DFT results

compound	symmetry	case	functional	remark	volume [Å³/atom]
CoPtGeSi3	R3m	-	r²SCAN-L	-	15
Hg2ZnSe3	P-3m1	-	DFT (LDA)	-	21
PtSSe	P3m1	-0.5% uniaxial strain along [11-20]	rev-vdW-DF2	-	19
Zn2Pb2As3P	C2	-	N12	-	26
Co7AgCuSn3	Imm2	-	DFT-PBEsol	-	13
Ga3B3As4Sb2	P3m1	-	DFT-r2SCAN	-	20
ZrNiSi3	Cmmm	-	DFT-PBEsol	-	15
CuC2N3	Cmcm	-1% uniaxial strain along [001]	HSE06+D3	-	15
ScPt5Sn2	I4/mmm	-	PET-OMAD-S (machine-learned potential)	-	17
Ba2SrScO6	Fm-3m	at 2 GPa	DFT-r2SCAN	-	17
Ni3AgSn2Sb	Cm	-	WC	-	17
Fe6SiC2F6	P-31m	-	rev-vdW-DF2	doubtful	11
Mn2Fe3Rh2Ni3	P4/mmm	-	DFT-PBEsol	-	11
BaFeRhO6	P312	at 3 GPa	MACE-MPA-0 (machine-learned potential)	-	15
AgNi8In3	R3m	-	DFT-r2SCAN	-	13
Li2MgNi3H9	P-3m1	-	DFT-PBEsol	-	7
SrPdBi2O6	R3	-	rSCAN	-	15
NiSn2Bi	P21/m	-	DFT-PBEsol	-	22
PbSi7C3Ge5	R3m	at 8 GPa	DFT-PBEsol	-	17
Na2BePbP2	P3m1	-	DFT-r2SCAN	-	22
Ir7Ni3	C2/m	+0.75% biaxial strain in the (001) plane	DFT-PBEsol	-	13
SrFeN2	Cmce	+2.25% biaxial strain in the (100) plane	DFT-PBEsol	-	14
FeBSi	C2/m	-	DFT-PBEsol	-	10
Cd7BeS7Se	R3m	-	DFT-r2SCAN	-	24
TaZn7	Fm-3m	-1.5% uniaxial strain along [111]	OFR2	-	14
KTlC2O6	R-3	-	MACE-MPA-0+D3(BJ) (machine-learned potential)	-	14
PtAl	R-3m	-	r²SCAN+rVV10	-	17
Ti4Mn3Fe	P4/mmm	+2% biaxial strain in the (100) plane	DFT-r2SCAN	-	13
LaYAgAl	P4mm	-	DFT-r2SCAN	-	26
Ca4N2HBr	R-3m	-	DFT-PBEsol	-	18
Nb4ZrC4	I4/m	-	PET-MAD-S 1.6 (machine-learned potential)	-	13
V2CrRuN4	P3m1	-3.6% uniaxial strain along [1-100]	DFT-r2SCAN	-	9